DFT results

We ran r2SCAN+rVV10 on a short-circuited W(110)/ZrO2(001)/W(110) capacitor with a polar Pca2_1 film (8 cation planes thick, bcc W strained to fit the film, abrupt single-domain model, polarization counted from cubic fluorite, with 1/2 F added for each outermost cation at its top interface, polarized away from the top interface, at the interface that the polarization points away from) (remark: not checked against measurements) and found that its greatest height of the film's O beyond its outermost cations is 1.81 Å.
We ran r2SCAN+rVV10 on a short-circuited Ru(0001)/ZrO2(111)/Ru(0001) capacitor with a polar Pca2_1 film (6 cation planes thick, hcp Ru strained to fit the film, abrupt single-domain model, polarization counted from cubic fluorite, with 1/2 H added for each outermost cation at its top interface, polarized toward the top interface, at the interface that the polarization points toward) (remark: not checked against measurements) and found that its greatest height of the film's O beyond its outermost cations is 0.85 Å.